crystal & system & method & remark & Arrhenius activation energy of the reaction from the adsorbed state (250 °C) [eV] & log10 of the rate constant of the reaction from the adsorbed state in s⁻¹ (250 °C) & log10 of the reverse rate constant in s⁻¹ (250 °C) & log10 of the reaction probability per collision (250 °C) \\
\hline
OH-terminated amorphous SiO2 (4.1 OH nm⁻²) & reaction O-H* + MoCp2H2 → O-MoH(C5H5)2* + H2 (MoCp2H2 = bis(cyclopentadienyl)dihydridomolybdenum) at a full inhibitor layer of (dimethylamino)trimethylsilane (bound by SiMe3(NMe2) + H* → SiC3H9* + C2H7N; 2.8 per nm²), less one molecule per cell,, 1.45 nm² periodic slab, gas held at 10 Pa & transition-state theory on optB88-vdW//r2SCAN+rVV10 & not checked against measurements; a spectator ligand has slipped on or left its metal; one patch of a glass that a learned potential made; the slab has a lower form; with estimated vibrations & 2.29 & -9.3 & -5.1 & -18.5 \\